Computed values

- the gas-phase dissociative electron attachment e⁻ + PHF → PH⁻ + F: ωB97M-V//ωB97X-D3(BJ) (remark: not checked against measurements) thermochemical threshold energy at 0 K 3.75 eV
- gas-phase dissociative ionization e⁻ + AsCl2(OtBu) → AsCl(OtBu)⁺ + Cl + 2 e⁻: PBE0-D3(BJ)//ωB97X-D3(BJ) (remark: not checked against measurements) thermochemical threshold energy at 0 K 10.75 eV
- gas-phase dissociative electron attachment e⁻ + GaMe2(SiMe3) → GaMe(SiMe3) + CH3⁻: B2GP-PLYP-D3(BJ)//ωB97X-D3(BJ) (remark: not checked against measurements) thermochemical threshold energy at 0 K 3.10 eV
- the gas-phase dissociative electron attachment e⁻ + RuF2(CO) → RuF2⁻ + CO: ωB97M-V//ωB97X-D3(BJ) (remark: not checked against measurements) thermochemical threshold energy at 0 K -1.09 eV
- dissociative electron attachment to gas-phase AlH₂(SH) yielding AlH(SH)⁻ + H: CCSD(T)//ωB97X-D3(BJ) (remark: not checked against measurements) thermochemical threshold energy at 0 K 2.01 eV
- gas-phase electron-impact dissociative ionization NbOBr + e⁻ → O⁺ + NbBr + 2e⁻: PBE0-D3(BJ)//ωB97X-D3(BJ) (remark: not checked against measurements) thermochemical threshold energy at 0 K 21.11 eV
- gas-phase dissociative ionization e⁻ + HfMe2 → HfMe⁺ + CH3 + 2 e⁻: r2SCAN-D4//ωB97X-D3(BJ) (remark: not checked against measurements; the spin-orbit correction may lower a closed shell slightly too much) thermochemical threshold energy at 0 K 9.31 eV
- fragmentation of an isolated La(SH)₃ molecule into La(SH)₂⁻ and SH upon electron attachment: B2GP-PLYP-D3(BJ)//ωB97X-D3(BJ) (remark: not checked against measurements; a ground state's spin is unsure) thermochemical threshold energy at 0 K 2.72 eV